Calculations on alpha-niobium subcarbide in Pnma with LDA yield an energy of formation of -0.5 eV/atom. Measurements on Nb2C (phase not stated) find a formation enthalpy of -45.4 kcal/mol (298 K).